r2SCAN molecular dynamics gives one impact of a neutral 25 eV Ar atom on hydroxylated monoclinic HfO2(001), with 7.6 bridging OH per nm², after adding 7.6 HF per nm² (incident along the normal, on a line that passes 1.80 Å from H 0.1 Å above the top and 0.96 Å from F 0.9 Å below the top, slab at 0 K) (remark: not checked against measurements; the total energy wasn't well conserved; one trajectory, not a mean) a kinetic energy of the reflected argon atom of 1.24 eV, a retained energy fraction of reflected Ar of 5.0 %, a kinetic energy of the H2O ejected from the front of 0.57 eV and a rotational and vibrational kinetic energy of the H2O ejected from the front (as it comes clear) of 0.02 eV.
r2SCAN molecular dynamics predicts that one impact of a neutral 15 eV Ar atom on self-supported h-BN sheet one atomic layer thick (incident along the normal, on a line that passes 0.71 Å from B at the top and 0.73 Å from N at the top, slab at 0 K) (remark: not checked against measurements; one trajectory, not a mean) has a kinetic energy of the reflected argon atom of 1.21 eV, a retained energy fraction of reflected Ar of 8.0 %, an Ar reflection angle (from the surface normal) of 10 deg and a total scattering angle of reflected Ar with respect to the incident beam direction of 170 deg.
r2SCAN molecular dynamics gives one impact of a neutral 25 eV Ar atom on TiN(100) surface without adsorbates (incident along the normal, on a line that passes 0.63 Å from N at the top and 1.49 Å from Ti 0.2 Å below the top, slab at 0 K) (remark: not checked against measurements; one trajectory, not a mean) a kinetic energy of the reflected argon atom of 4.00 eV, a retained energy fraction of reflected Ar of 16.0 %, an Ar reflection angle (from the surface normal) of 5 deg and a total scattering angle of reflected Ar with respect to the incident beam direction of 175 deg.